formula, space group, method, result
La2Y2In, #166, r²SCAN, average volume of lanthanum atoms by Bader partitioning 30.6 Å3; average volume of yttrium atoms by Bader partitioning 30.4 Å3; average volume of indium atoms by Bader partitioning 44.9 Å3
Mg2Rh5B4, #69, r²SCAN, average Mg Bader charge 1.66 e; average Rh Bader charge -0.64 e; average B Bader charge -0.03 e